HSE06 run on Sr5Hg7Ti12O36 (P-1) finished: calculated minimum vertical gap between the valence and conduction bands = 3.28 eV
r2SCAN+rVV10 run on CrSb2S4I (C2/m) finished: calculated VBM–CBM gap = 1.0 eV
r2SCAN, of the electrons alone, at long wavelengths run on CsTlF4 (Amm2) finished: optical index n = 1.520, birefringence Δn = 0.029
r2SCAN+rVV10 run on RbKTe (P4/nmm) finished: pressure derivative of the average refractive index (dn/dP) = 15.23 10⁻³ per GPa, max. stress optical coefficient (SOC) = 8.43 per TPa, maximum acousto-optic figure of merit M2 for longitudinal waves = 4.80 10⁻¹⁵ s³/kg, highest value of the Brillouin figure n⁷p²/(ρv) = 66.6 10⁻⁹ m² s/kg
r2SCAN, from the optical spectrum run on PtAlGe (F-43m) finished: Drude plasma frequency = 6.89 eV
r2SCAN run on K2Na(BF4)3 (P213) finished: electronic contribution to the dielectric constant = 1.68
r2SCAN run on NaNO3 (R32) finished: electronic contribution to the dielectric constant = 2.18, lowest optical phonon frequency at Γ = 32 cm-1, maximum zone-center phonon frequency with LO-TO splitting = 1483 cm-1, mean polar phonon frequency = 40 cm-1
PBEsol, at 300 K with vibrations run on Ga3Al4Si3As6 (R3m) finished: mean atomic volume at T = 300 K from the PBEsol functional with lattice vibrations = 22.40 A^3/atom
r2SCAN+rVV10 run on NaBe4P3 (Amm2) finished: density = 2.12 g/cc, cohesive energy = 3.83 eV per atom
HSE06 run on BaPbW2O8 (I-4) finished: calculated minimum vertical gap between the valence and conduction bands = 5.26 eV
r2SCAN run on CaMgTl2 (Fm-3m) finished: volume per atom = 26 A^3/atom
r2SCAN, from the optical spectrum run on MgHf3N4 (Pm-3m) finished: Drude plasma frequency = 6.70 eV
HSE06+D3 run on Cd2SBr2 (R-3m) finished: volume per atom = 24 A^3/atom
HSE06 run on SrHgO2 (P63/mmc) finished: calculated minimum vertical gap between the valence and conduction bands = 4.03 eV, calculated band gap including spin-orbit coupling = 4.01 eV, density = 6.52 g/cc, energy relative to competing phases = -193 meV per atom
r2SCAN+rVV10 run on K2BeO2 (P21/c) finished: E_form = -2.0 eV per atom
self-consistent phonons (a learned potential corrected by r2SCAN, on DFT's structure as the potential relaxed it when warm) run on GaAlTeO6 (P42nm), temperature: 300 finished: minimum static SCPH frequency in the supercell at 300 K with a machine-learned potential corrected to r2SCAN = 82 cm-1, static frequency of the softest cell-doubling mode at 300 K (SCPH, r2SCAN-corrected potential) = 82 cm-1, lowest static optical phonon frequency at Γ (SCPH, r²SCAN-corrected potential, 300 K) = 129 cm-1, static frequency of the softest zone-centre optic mode, when that mode is polar, from SCPH at 300 K using an r²SCAN-corrected interatomic potential = 129 cm-1, σ^A (300 K, SCPH, r²SCAN-corrected ML potential) = 0.18, volume at 300 K from SCPH with an r2SCAN-corrected machine-learned potential = 10.08 A^3/atom